Calculated properties

Al1 Co1 Cr1 Fe1 [#129] was studied in r²SCAN, where its formation enthalpy equals -0.13 eV/atom.

Within r²SCAN, O4 Si1 Ta1 [#1] is found to have a total magnetic moment per atom of 0.00 μB per atom.

Within diffusion Monte Carlo on cohesion (with LDA's fixed nodes, against r²SCAN), I3 Rb1 Sr1 [#63] is found to have a change in cohesive energy on going from DFT to diffusion QMC of 0.11 eV/atom.

Co1 O6 Pd1 Zr1 [#2] was studied in r²SCAN+U, where its computed smallest direct gap equals 1.41 eV.

Within r²SCAN, the (100) B1 H4 Li1 surface [#84] is found to have a VBM depth below vacuum of 7.61 eV.

As1 B1 F6 [#1] was studied in r²SCAN+rVV10, where its density equals 3.13 g/cm^3, its decomposition energy (negative if stable) equals 22 meV/atom and its cohesive energy per atom equals 4.47 eV/atom.

Within r²SCAN+rVV10, Cl1 N3 O1 Si3 [#29] (ISPIN = 1) is found to have a formation enthalpy of -1.70 eV/atom.

Within r²SCAN, the (110) surface of Mn3Ni8Al5 [Pm-3m] is found to have a surface formation energy of 1.84 J m⁻².

the (110) Hf1 Sn1 surface [#198] was studied in GGA-PBEsol, where its surface formation energy equals 1.34 J m⁻².

Within r²SCAN, Co3 Ge3 Zr1 [#62] is found to have a total magnetic moment per atom of 0.00 μB per atom.

Within r²SCAN, As2 Be1 Ca1 Mn1 [#156] is found to have a modulus of rigidity (G) of 39 GPa and a Young's modulus of 98 GPa.

Within r²SCAN, Ge1 Ru3 [#4] is found to have a mean atomic volume of 13.9 Å^3/atom.